Zn4Bi2O (I4/mmm, no. 139) by r2SCAN meta-GGA → density of states within about 0.2 eV of the Fermi energy 0.268 states/eV per atom
Cd2SnCuSe4 (Imm2, no. 44) by PBEsol+DMFT → largest paramagnetic-state d-shell local moment at long times 0.009 μB, maximum short-time (τ = 0) d-shell moment 0.308 μB, quasiparticle mass enhancement 1.000